DFT results

Within HSE06 ΔSCF on r²SCAN+rVV10 geometries, a C atom (bonded to 3 H and In; one of 3 alike) of intact adsorbed InMe3 on α-cristobalite SiO2(101) with 4.9 single silanols per nm² (coverage 0.61 per nm²) (remark: not checked against measurements) is found to have a core-level C 1s binding-energy shift (relative to C bonded to 3 H and In in gaseous InMe3) of -0.77 eV.